First-principles data

Crystal	Symmetry	Theory	Remark	net magnetization [μ_B/atom]	measured
V3MgO6	P1, #1	r2SCAN+U	-	0.5	-
neodymium mononitride	P63mc, #186	DFT (r2SCAN)	4f moments left out	0.0	NdN (NaCl type, Fm-3m): saturation moment per atom 1.55 μB (0 K)
CdBaSiO4	Ama2, #40	DFT (r2SCAN)	-	0.0	-
sodium hexachlorotitanate	P-3m1, #164	r2SCAN+rVV10	-	0.0	-
CsDyZnTe3	Cmcm	r2SCAN+rVV10	4f moments left out	0.0	-
Sr2C12HF	P3m1, #156	DFT (r2SCAN)	the magnetic order is undecided	0.0	-
MgGa(BO3)(CO3)	R3	r2SCAN+rVV10	-	0.0	-
Ba6Sn2NBr	I4/m	DFT (r2SCAN)	-	0.0	-
LiBiSe2	Fd-3m	DFT (r2SCAN)	-	0.0	-
silver tetraiodozincate	Fd-3m, #227	r2SCAN+rVV10	-	0.0	-
Cr2GaTe4	Fd-3m, #227	DFT (r2SCAN)	-	1.0	-
HfPt4S6	C2/m, #12	r2SCAN+D4	-	0.0	-
AgSbTe	C2/m, #12	r2SCAN+rVV10	-	0.0	-
PbGe2Te3	P3m1, #156	r2SCAN+rVV10	-	0.0	-
BeNiSi	Pnma, #62	DFT (PBEsol)	-	0.0	-
AlBe4Cu	F-43m, #216	DFT (r2SCAN)	-	0.0	-